Calculated properties

| crystal | space group | method | remark | mixing enthalpy with respect to Imm2 Al₃PAs₂ and Imm2 Al₃SbAs₂ [meV per atom] |
|---|---|---|---|---|
| Al₆SbPAs₄ | Cm | LDA | doubtful: it includes the strain energy of another functional's geometry | 8.668 |